Computed values

With DFT-r2SCAN, we obtain for wurtzite GaP (P6<sub>3</sub>mc) a shear modulus of 57 GPa and a Young's modulus of 141 GPa. When GaP (F-43m) is measured, the shear modulus is 56.5 GPa and the Young's modulus is 140 GPa.
With r2SCAN+rVV10, we obtain for Ga<sub>2</sub>Cd<sub>2</sub>Se<sub>5</sub> (P2<sub>1</sub>) a density of 5.44 g/cm³, an energy above competing phases of 5 meV/atom and a cohesive energy of 3.20 eV/atom.
With DD-RSH-CAM with spin-orbit coupling, we obtain for NaGeBO<sub>4</sub> (I-4) a calculated band gap of 9.2 eV.
With DFT-HSE06, we obtain for FeAsO<sub>3</sub> (Pnma) a net magnetic moment of 0.0 μB per atom.
Calculations on InGa2AlO6 (C2/c) with DFT-r2SCAN yield a formation energy of -2.3 eV per atom.
With DFT-r2SCAN, we obtain for Ca3VN3 (Cmcm) a net magnetic moment of 0.0 μB per atom.
With DFT-PBEsol, we obtain for ScZr3N4 (Pm-3m) a volume of 12 Å³ per atom.
With DFT-r2SCAN, we obtain for CuPt-ordered Ga<sub>2</sub>AsP a volume of 21 Å³ per atom.
Calculations on the (010) surface of BiInS2 (Cmcm) with DFT-r2SCAN yield an ionization potential of 4.8 eV.
Calculations on PdMgGd (P-62m) with DFT-r2SCAN (remark: the magnetic order is undecided) yield a net magnetic moment of 2.5 μB per atom.
With DFT-r2SCAN, we obtain for Sc3Fe8Al (R3m) a shear modulus of 69 GPa and a Young's modulus of 173 GPa.
Calculations on NiGd<sub>6</sub>Te<sub>2</sub> (P-62m) with DFT-r2SCAN yield a bulk modulus of 57 GPa.
Calculations on SnMgCu<sub>2</sub>S<sub>4</sub> (I-42m) with HSEsol yield a calculated band gap of 1.6 eV. When SnMgCu2S4 (I-42m) is measured, the band gap is 1.6 eV.
With DFT-r2SCAN, we obtain for Ba2GaGeN (P21/m) a density of 5.29 g/cm³, an energy above competing phases of -46 meV/atom and a cohesive energy of 3.87 eV/atom.
With AFQMC on cohesion (against r2SCAN), we obtain for Tl2BaTe2 (R-3m) a correction by AFQMC to the cohesive energy of 0.05 eV per atom.
With derived from the RPA on the spins' coupling (on r2SCAN+U's orbitals), we obtain for CrOF (Pmn2<sub>1</sub>) a lead of the best antiparallel order over parallel spins by the RPA of 10 meV per magnetic atom.